Ca3Au2Zn2As4 (P-3m1) by r²SCAN => principal EFG component Vzz at the Zn site -1.46 ×10²¹ V/m², EFG asymmetry parameter η at the Zn site 0.00, magnitude of the Zn quadrupole coupling constant 4.30 MHz, highest NQR transition frequency for Zn 1.29 MHz
SnPt2Pd8 (C2/m, No. 12) by r²SCAN => principal EFG component Vzz at the Sn site -1.68 ×10²¹ V/m², EFG asymmetry parameter η at the Sn site 0.46
Mg3Pt2In (Cmmm) by r²SCAN => principal EFG component Vzz at the In site -6.56 ×10²¹ V/m², EFG asymmetry parameter η at the In site 0.20, magnitude of the In quadrupole coupling constant 122 MHz, highest NQR transition frequency for In 20.3 MHz
CsPHSe3 (C2/m, No. 12) by r2SCAN+rVV10 => principal EFG component Vzz at the Cs site 5.75 ×10²¹ V/m², EFG asymmetry parameter η at the Cs site 0.07, magnitude of the Cs quadrupole coupling constant 0.477 MHz, highest NQR transition frequency for Cs 0.102 MHz, principal EFG component Vzz at the P site -1.50 ×10²¹ V/m², EFG asymmetry parameter η at the P site 0.61
ZnPtBa (Pnma, No. 62) by r²SCAN => principal EFG component Vzz at the Ba site 1.55 ×10²¹ V/m², EFG asymmetry parameter η at the Ba site 0.42, magnitude of the Ba quadrupole coupling constant 8.86 MHz, highest NQR transition frequency for Ba 4.56 MHz, principal EFG component Vzz at the Zn site 5.28 ×10²¹ V/m², EFG asymmetry parameter η at the Zn site 0.43
PtLaSi2 (Cmcm, No. 63) by r²SCAN => principal EFG component Vzz at the La site 4.00 ×10²¹ V/m², EFG asymmetry parameter η at the La site 0.15, magnitude of the La quadrupole coupling constant 19.9 MHz, highest NQR transition frequency for La 4.26 MHz
ScBaNaBr6 (P-31c, No. 163) by r2SCAN+rVV10 => principal EFG component Vzz at the Br site 12.8 ×10²¹ V/m², EFG asymmetry parameter η at the Br site 0.44, magnitude of the Br quadrupole coupling constant 95.2 MHz, highest NQR transition frequency for Br 49.1 MHz
Al2GaP3 (Cc, No. 9) by r²SCAN => principal EFG component Vzz at the Ga site -0.191 ×10²¹ V/m², EFG asymmetry parameter η at the Ga site 0.88, magnitude of the Ga quadrupole coupling constant 0.790 MHz, highest NQR transition frequency for Ga 0.443 MHz
Al2Ni3Y (P6/mmm, No. 191) by r²SCAN => principal EFG component Vzz at the Al site -2.62 ×10²¹ V/m², EFG asymmetry parameter η at the Al site 0.83, magnitude of the Al quadrupole coupling constant 9.29 MHz, highest NQR transition frequency for Al 2.53 MHz
K4HCl2F (P2/m) by r2SCAN+rVV10 => principal EFG component Vzz at the H site -0.032 ×10²¹ V/m², EFG asymmetry parameter η at the H site 0.28, magnitude of the H quadrupole coupling constant 0.0022 MHz, highest NQR transition frequency for H 0.0018 MHz, principal EFG component Vzz at the F site -0.55 ×10²¹ V/m², EFG asymmetry parameter η at the F site 0.52
ZrAgNaCl6 (P-31c, No. 163) by r2SCAN+rVV10 => principal EFG component Vzz at the Zr site -0.65 ×10²¹ V/m², EFG asymmetry parameter η at the Zr site 0.00, magnitude of the Zr quadrupole coupling constant 2.77 MHz, highest NQR transition frequency for Zr 0.832 MHz, principal EFG component Vzz at the Cl site -5.72 ×10²¹ V/m², EFG asymmetry parameter η at the Cl site 0.77
NiHoSb2 (P4/nmm, No. 129) by r²SCAN => principal EFG component Vzz at the Ni site 1.17 ×10²¹ V/m², EFG asymmetry parameter η at the Ni site 0.00, magnitude of the Ni quadrupole coupling constant 4.58 MHz, highest NQR transition frequency for Ni 2.29 MHz